DFT results

Te5 Th1 in Cmcm, no. 63 by r²SCAN+D4 => density 6.16 g/cm³, states at Fermi level 0.026 per eV per atom
As4 Sc5 Te1 in Immm, no. 71 by r2SCAN => density 5.04 g/cm³, energy above competing phases 31 meV/atom, cohesive energy 4.94 eV/atom, states at Fermi level 0.21 per eV per atom
Ba2 O5 Ru1 in I4mm, no. 107 by r2SCAN => density 5.43 g/cm³, energy above competing phases 106 meV/atom, cohesive energy 5.13 eV/atom
Mn1 Ni8 in I4/mmm, no. 139 by r2SCAN => density 8.96 g/cm³, energy above competing phases 12 meV/atom, cohesive energy 4.57 eV/atom, states at Fermi level 0.82 per eV per atom
Ac2HPO2 in Cm by r²SCAN+D4 => density 7.48 g/cm³, energy above competing phases -19 meV/atom
B8 barium monoxide by r2SCAN => density 6.20 g/cm³, energy above competing phases 15 meV/atom, cohesive energy 5.18 eV/atom [measured: BaO (halite type, Fm-3m): density = 6.02 g/cm³; BaO (rock salt, Fm-3m): cohesive energy = 235 kcal/mol]
ZnGeTeO6 in P312 by r2SCAN => density 6.19 g/cm³, energy above competing phases 9 meV/atom, cohesive energy 4.17 eV/atom
CsPaO3 in Pm-3m by r2SCAN => density 7.87 g/cm³, cohesive energy 6.41 eV/atom
lanthanum tantalate (LaTaO₄) in Pna2₁, no. 33 by r2SCAN => density 7.75 g/cm³, energy above competing phases -53 meV/atom, cohesive energy 7.39 eV/atom
Pt2TiO6 in Pnnm by r2SCAN => density 9.25 g/cm³, energy above competing phases 12 meV/atom, cohesive energy 5.19 eV/atom
Cu2 O6 Y3 in I4/mmm, no. 139 by r2SCAN => density 6.07 g/cm³, energy above competing phases 105 meV/atom, cohesive energy 6.13 eV/atom, states at Fermi level 0.09 per eV per atom
KCaBi in Pnma by r²SCAN+rVV10 => density 4.29 g/cm³, cohesive energy 2.77 eV/atom